Simulation summary

AlSn/amorphous alumina interface by r2SCAN (remark: a learned potential made the glass; this method failed a lab check: effective work function on HfO₂) => effective workfunction Φ$_{eff}$ 3.941 eV
P-4m2 InGaP$_{2}$(100) [zincblende (110)]/F-43m gallium phosphide (110) heterojunction by r2SCAN+rVV10 (remark: not checked against measurements) => valence band offset of the film with respect to the substrate 0.21 eV, conduction band offset of the film with respect to the substrate -0.19 eV
R-3m KYS$_{2}$(0001) covered by Cmc2$_{1}$ molybdenum diphosphide (010) by r2SCAN+rVV10 => shortest nearest-neighbor distance across the interface 3.14 angstrom, interfacial dipole shift 2.80 eV
P4$_{2}$/nmc hafnium oxide (001) covered by Fd-3m YNi$_{2}$(100) by r2SCAN+rVV10 (remark: this method failed a lab check: work of separation) => ideal work of separation 2.26 J/m2
ML α-In$_{2}$Se$_{3}$ (tetrahedral indium down) in contact with aluminum(100) by r2SCAN+rVV10 => rigid work of separation 0.287 J/m2, vertical separation d$_{z}$ at the interface 3.413 angstrom, WF of the contact 4.362 eV, vacuum-level shift ΔE$_{vac}$ upon sheet adsorption 1.307 eV
I4$_{1}$/amd tin(100) covered by I4/mmm titanium hydride (101) by r2SCAN+rVV10 => ideal work of separation 1.39 J/m2, shortest nearest-neighbor distance across the interface 2.51 angstrom, work function of the film minus that of the substrate -0.09 eV
Pnma yttrium fluoride (010)/C2/m SrBi$_{2}$O$_{4}$(100) heterojunction by r2SCAN+rVV10 with HSE06 band edges => valence band offset of the film with respect to the substrate -5.45 eV, conduction band offset of the film with respect to the substrate 1.33 eV
R-3m Pt$_{3}$Te$_{4}$(0001) on top of I4$_{1}$/amd zirconium silicate (100) by r2SCAN+rVV10 with HSE06 band edges (remark: this method failed a lab check: a barrier's change between two metals on one substrate) => n-type Schottky barrier 2.32 eV, p-type Schottky barrier 4.17 eV